DFT results

B3LYP-D4/C-PCM run on aqueous cleavage of the Ga-O bond of [Ga(OH)3-OSi(OH)3]⁻ (a cluster model of a silicate of Ga) by F⁻, 3 further explicit waters, etchant at 1 mol/L, a path on which the metal first binds the new group (remark: this method missed its lab check; continuum solvation is poor at so high a charge; the metal has fewer neighbors than in many solids, so may react far more easily than its film; the metal may hold too few waters; ωB97M-V's barriers on metals are below measured ones; forms with a further bridge, which can be much lower, were left out) finished: ΔG at 25 °C from the lower to the upper of the two points defining the ωB97M-V barrier = 50.6 kJ/mol
CCSD(T)//PBE0-D3(BJ) run on gas-phase reaction Zr(NH2)3(NMe2) → Zr(NH2)3 + NMe2 (remark: not checked against measurements) finished: BDE at 298 K = 368.1 kJ/mol
r2SCAN+rVV10 run on Cl-covered Si(001)-2×1, neutral N atom on Si's site, 2.36 nm² cell (remark: includes a rearrangement of the surface) finished: mean length of the N atom's bonds to the host (in the third atomic layer (between the dimer rows)) = 1.84 Å, mean length of the N atom's bonds to the host (in the third atomic layer (under a dimer row)) = 1.97 Å, mean length of the N atom's bonds to the host (in the fourth atomic layer (between the dimer rows)) = 1.84 Å, mean length of the N atom's bonds to the host (in the fourth atomic layer (under a dimer row)) = 1.83 Å, d_avg of the N–host bonds with N in atomic layer 6 = 1.84 Å
r2SCAN+rVV10 run on AlEt3 adsorbed on TiN(111), with a full layer of O in the places of the next N, coverage 1.08 per nm², intact (remark: an idealized termination; a bond of the surface opens) finished: shortest bond length between an C atom of the adsorbate and an Ti atom of the surface = 2.15 Å, shortest bond length between an H atom of the adsorbate and an Ti atom of the surface = 2.13 Å, shortest bond length between an Al atom of the adsorbate and an O atom of the surface = 1.89 Å, largest adsorption-induced change in Al-C bond length = 0.350 Å, largest adsorption-induced change in C-H bond length = 0.019 Å
r2SCAN-D4//ωB97X-D3(BJ) run on gas-phase dissociative electron attachment e⁻ + SiEtCl → SiCl⁻ + C2H5 (remark: not checked against measurements) finished: minimum energy thermochemically required for the reaction at 0 K = 1.32 eV
rev-vdW-DF2 run on the reaction RhO(CH2CHCH2)* → RhO* + CH2CHCH2* on Rh(111) finished: Rh-C bond length in the transition state (breaking bond) = 2.95 Å, magnitude of the imaginary vibrational wavenumber at the saddle point, slab kept rigid = 111 cm^-1, Bader charge on the adsorbate in the transition state (net) = -0.52 e, zero-point vibrational energy correction to the forward reaction barrier = -0.07 eV
RPBE ΔSCF on r2SCAN+rVV10 geometries run on bare CoSi2(111), ending in a Si-Co-Si trilayer, C atom (in C2H6N; bonded to 3 H and N; one of 2 alike) of reacted Ta(NMe2)5 (split into C8H24N4Ta (on Co and Si) and C2H6N (on Si)), coverage 0.91 per nm² (remark: not checked against measurements; other products may be lower) finished: C 1s XPS chemical shift vs. C bonded to 3 H and N in gas-phase Ta[N(CH3)2]5 (adsorbate-free surface work function added) = -0.22 eV
PBEsol run on cubic palladium [Fm-3m], In impurity on the (111) surface, unreconstructed, with the A step (close-packed, with a square microfacet), on the vicinal (557) surface with terraces 13.4 Å wide, one In per 8.2 Å of step, with In in place of a top-layer Pd atom at the step's foot finished: vertical position with respect to the bulk-terminated step edge (positive upward) = -1.98 Å, signed horizontal distance from the ideal, unrelaxed step edge (downhill positive) = 1.65 Å, shortest In-Pd interatomic distance = 2.69 Å
ωB97M-V//ωB97X-D3(BJ) run on gas-phase dissociative electron attachment e⁻ + Hf(NMe2)2(OMe) → Hf(NMe2)2⁻ + OCH3 (remark: not checked against measurements) finished: minimum energy thermochemically required for the reaction at 0 K = 4.92 eV
LC-ωPBE-D3(BJ)/SMD//B3LYP-D4 run on H3O⁺-mediated hydrolytic rupture of the Ti–N bond of the oxidized titanium nitride surface model Ti(OH)3-NHTi(OH)3 in aqueous acid, 3 further explicit waters, etchant at 1 mol/L, hydrolysis (remark: this method missed its lab check; the metal has fewer neighbors than in many solids, so may react far more easily than its film; the metal may hold too few waters; ωB97M-V's barriers on metals are below measured ones; forms with a further bridge, which can be much lower, were left out) finished: Gibbs free energy of activation ΔG‡ at 25 °C for the greatest climb from the reactants or any previously reached minimum = 26.6 kJ/mol, log10 of the Eyring rate constant per bond (s⁻¹) at 25 °C and 1 M etchant = 8.1
r2SCAN run on amorphous In2O3, O atom (bonded to 4 In; 3.95 Å from the defect) at interstitial H (charge -1; as H on metal; nearest metals In at 1.9 Å, In at 2.0 Å, In at 2.8 Å, In at 2.8 Å and In at 3.3 Å) (remark: not checked against measurements; a learned potential made the glass; usually not the lowest form at this charge; without the cell's charged background, about 0.2 eV higher per unit of positive charge; with the core hole its sign may differ) finished: initial-state O 1s core-level binding energy shift relative to the O average in the defect-free film = -0.20 eV, O 1s binding energy shift in the initial-state approximation, relative to the same atom without the defect = -0.06 eV
r2SCAN run on Ge vacancy near the SiO2/strained Si0.75Ge0.25(001) interface (in-plane lattice parameter of Si), 0.5 Å into the Si0.75Ge0.25 from interface 1, at a site bonded to 1 Ge + 3 Si, Fermi level at the VBM of Si0.75Ge0.25, against Ge (remark: one site in one model; not checked against measurements) finished: formation energy for a defect charge of -1 = 1.80 eV
ωB97X-D3(BJ) run on gaseous CH2FCH2, name: 2-fluoroethyl radical finished: E_ZPE = 1.443 eV, lowest harmonic wavenumber ν̃_min = 129 cm^-1, maximum harmonic vibrational wavenumber = 3296 cm^-1
RPBE//r2SCAN+rVV10 run on bare Pt(111), reaction Ru(C6H6)(chd) → C12H13Ru* + H* (by C-H scission; Ru(C6H6)(chd) = (benzene)(1,3-cyclohexadiene)ruthenium), 1.07 nm² cell (remark: r2SCAN+rVV10 missed its lab check on barriers; a lower, reacted state exists; its electronic state is in doubt; the saddle may be that of another motion) finished: activation barrier relative to the adsorbed state = 0.92 eV
r2SCAN run on zinc-blende SiGe [F-43m], interstitial B, an ordered alloy, net spin 1 μB at charge 0 and 0 μB at charge -1, in a metastable form at charge -1 (remark: one charge is never the lowest (negative U); a lower electronic state was found; such energies were too low in their lab check) finished: E_abs for electron photoemission to the conduction band from q = -1 (vertical) = 0.29 eV, vertical emission energy for radiative hole capture at charge state -1 = 0.48 eV
transition-state theory on ωB97M-V//r2SCAN+rVV10 run on 2×1-reconstructed Si(100) with both atoms of each dimer terminated by one H apiece, reaction SiCl4 → SiCl3* + Cl* (opening one of the surface's Si-Si bonds), 1.18 nm² cell, gas at 10 Pa (remark: r2SCAN+rVV10 missed its lab check on sticking probabilities; other bonds change too; with estimated vibrations) finished: log10(r_net / s⁻¹) per site at 150 °C, competing reactions neglected = -23.7, log10(r_net / s⁻¹) per site at 250 °C, competing reactions neglected = -19.1, log10(r_net / s⁻¹) per site at 350 °C, competing reactions neglected = -16.0, log10(r_net / s⁻¹) per site at 450 °C, competing reactions neglected = -13.7
PBE0-D3(BJ) run on gaseous ZnH(NiPr2) finished: dipole moment of the molecule, μ = 0.88 D, orbital energy of the HOMO = -5.72 eV, calculated ε_LUMO − ε_HOMO = 5.52 eV, ZPE = 526.2 kJ/mol, S° at T = 298 K = 431 J/(mol K), harmonic vibrational frequency of the most intense IR band = 2005 cm^-1
rev-vdW-DF2 run on one Nb atom on free-standing pristine monolayer 1H-TaS2, where it lands, in a periodic sheet of 48 atoms finished: work function on the adatom side of the sheet = 5.25 eV
HISS run on O-deficient site (V_O) with added Cl close to the a-SiO2/a-InGaZnO4 interface, 3.3 Å into the amorphous InGaZnO4 from interface 1 (remark: one site in one model; includes a wider rearrangement of the stack; not checked against measurements) finished: Eb(Cl) at constant q = +1 (vs. free Cl atom, Eb > 0 means bound) = 2.88 eV, energy gain on capture of a free Cl atom (positive if bound), Fermi level at the a-InGaZnO4 conduction band minimum = 2.49 eV
transition-state theory with Eckart tunneling on PW6B95-D3(BJ)//ωB97X-D3(BJ) (ωB97X-V for some structures) run on gas-phase reaction MoOF4 + cyclo[CH2SiH2CH2SiH2] → MoO(CH2SiH2CH2SiH2F)F3, second reactant: a molecular model of a carbosilane ring of two Si; surface modeled: a low-k organosilicate (remark: not checked against measurements) finished: log10 k_HPL at 100 °C (k in cm³/molecule/s) = -26.6, log10 k_HPL at 200 °C (k in cm³/molecule/s) = -24.0, log10 k_HPL at 300 °C (k in cm³/molecule/s) = -22.3, log10 k_HPL at 400 °C (k in cm³/molecule/s) = -21.0
r2SCAN on r2SCAN+rVV10 geometries run on amorphous silicon oxycarbide with 9% C and no H (modelled as Si42C10O64), reaction Si-C + NH3 → Si-NH2 + H-C of one molecule with one Si-C bond, at one 1.89 Å bond picked as typical, with the attacked Si bonded to 3 O and 1 C, and the leaving C to 4 Si at angles of 107°, 114° and 117° to the bond (remark: not checked against measurements; the glass is a bond-switching model; other bonds change too) finished: pre-reaction complex (PRC) formation energy from the free gas molecule and the empty glass host = 0.27 eV
B2GP-PLYP-D3(BJ)//ωB97X-D3(BJ) run on gas-phase dissociative attachment (e + BF3(OH2) → F + BF2(OH2)⁻, anion made up of weakly associated fragments) (remark: not checked against measurements) finished: minimum energy thermochemically required for the reaction at 0 K = 5.86 eV
r2SCAN run on the bcc Mo(110) / about 10 Å of melt-quenched Ta / bcc Mo(110) junction, the lowest in energy of 2 small samples, listed from the bottom up, close-packed rows parallel (remark: this method missed its lab check; a learned potential made the glass; the film has at least partly crystallized; it has moments that may be an artifact) finished: unrelaxed work of separation at the weakest rigid cut = 4.95 J m-2, W_sep (relaxed) at the weakest rigid cut = 4.64 J m-2, rigid work of separation (between the lower Mo and the Ta) = 6.00 J/m², rigid work of separation (between the Ta and the upper Mo) = 6.04 J/m²
r2SCAN run on amorphous In-Ga-Zn oxide (In:Ga:Zn = 5:1:3), O vacancy (charge +1; the missing O was bonded to 2 In, 1 Ga and 1 Zn; nearest metals Ga at 2.1 Å, In at 2.2 Å, In at 2.5 Å, Zn at 2.5 Å and In at 3.5 Å) (remark: not checked against measurements; a learned potential made the glass; the structure isn't a minimum in HSE06; it may ionize in a larger cell; this form is never the stable one in HSE06) finished: standard deviation of the full EPR spectrum due to In, Ga and H hyperfine splittings = 91.7 mT, rms width of the whole ESR spectrum from In, Ga and H hyperfine coupling with the dominant nucleus omitted = 50.2 mT, spin participation ratio (as a fraction of a cell of about 170 atoms) = 0.113
HSE06 on r2SCAN+rVV10 geometries run on Gd-substituted wurtzite Al0.67Sc0.33N (4.17% cation-site substitution), stress-free, one quasi-random Al30Sc16Gd2N48 cell, uniform polarization reversal through the layered hexagonal structure (remark: 4f levels left out) finished: calculated band gap (at the transition state) = 2.53 eV
LC-ωPBE-D3(BJ)/SMD//B3LYP-D4 run on the aqueous cleavage of the Si-O bond of Si(OH)3-OSiH3 (a cluster model of SiO2) by HF with H3O⁺, 3 further explicit waters, etchant at 1 mol/L, its parts already together, associative path (remark: this method missed its lab check) finished: ΔGRC relative to isolated reactants (T = 25 °C) = 27.4 kJ/mol, free energy of TS1 (Si–F formation with H transfer) relative to the isolated reactants at 25 °C = 67.4 kJ/mol, Gibbs free energy at 25 °C of adduct intermediate Int1 referenced to the infinitely separated reactants = 47.2 kJ/mol, relative free energy of the second transition structure (H transfer) at 25 °C, with the sum of the isolated reactants set to zero = 50.0 kJ/mol, relative free energy at 25 °C of the adduct formed as the second intermediate, with the sum of the isolated reactants set to zero = 42.9 kJ/mol, ΔG(TS3, Si–O cleavage) vs. separated reactants at 25 °C = 48.3 kJ/mol
r2SCAN+rVV10//rev-vdW-DF2 run on chlorine loss from adsorbed SiClF (SiClF* → SiF* + Cl*) on the Si/Ti-terminated C54-TiSi2(131) slab with bulk axes a < b < c (remark: the same calculation in rev-vdW-DF2 missed its lab check; no saddle was found on the path) finished: peak energy of the proposed reaction pathway with respect to the adsorbed reactant = 0.02 eV
TASK on r2SCAN geometries run on In2O3:Nb (Ia-3, 6.25% of In sites, [Nb] = 1.9×10²¹ cm⁻³), periodic array of neutral dopants, site beside 6 O, at the undoped r2SCAN lattice, site symmetry 2, no spin-orbit coupling (remark: the same calculation in HSE06 missed its lab check; another form is close in energy, and other methods may prefer it) finished: Burstein–Moss shift of the undoped host at the same electron concentration in the rigid-band approximation = 1.623 eV, rigid-band electron optical effective mass of the undoped host at equal carrier density = 0.461 mₑ, unscreened plasma energy of the undoped host in the rigid-band approximation at the same electron concentration = 2.39 eV
DD-r2SCAN run on α-quartz SiO2 [P3221], Tc on Si's site, in its lowest form at each charge (remark: the supercell may bias an open shell's anisotropy; not checked against measurements) finished: lowest principal value of the defect elastic dipole, q = +1, Fermi energy at the valence-band maximum (expansion positive) = -1.3 eV, middle principal elastic dipole moment at charge +1, Fermi level at VBM (sign convention: positive expands the crystal) = 1.3 eV, highest elastic dipole principal value for the defect with charge +1, Fermi level at the top of the valence band (expansion positive) = 2.5 eV
HISS run on a regular In-O bond near the interface of amorphous Al2O3 on amorphous In3GaZn2O8, 3.3 Å into the amorphous In3GaZn2O8 from interface 2, total charge 0, reaction: among the atoms of In-O + HF, a step that breaks Zn-O and O-H and forms Zn-O, Zn-O and O-H (remark: one path at one site in one model; a more direct path may be much lower; not checked against measurements) finished: apparent reaction barrier measured from the isolated neutral site and gaseous HF = 0.37 eV
r2SCAN run on InGaZnO4 (R3m) with Ge on 25% of the Ga sites (3.1×10²¹ cm⁻³), crystal with Ga and Zn in separate layers, periodic array of neutral dopants, at the undoped r2SCAN lattice, no spin-orbit coupling (remark: not checked against measurements) finished: ratio of free-electron concentration to dopant concentration = 1
HSE06 (relaxed in HSE06) run on F on O's site in amorphous In-Zn oxide (In:Zn = 1:1), at an O site originally bonded to In at 2.08 Å, In at 2.12 Å, In at 2.15 Å (remark: a learned potential made the glass; not checked against measurements; one site in one model; may include the glass's own relaxation) finished: trap depth Ec − Et (+/-) = -0.49 eV